{"compound": "rhombohedral Na3Y3IrO8", "space_group": "R-3m", "method": "r2SCAN shifted to the HSE06 gap", "refractive index at long wavelengths": 1.92, "electronic permittivity": 3.67, "refractive index at 589 nm": 1.97, "birefringence at long wavelengths": 0.207, "birefringence at 589 nm": 0.295, "onset of direct absorption at 1 per μm [eV]": 1.83}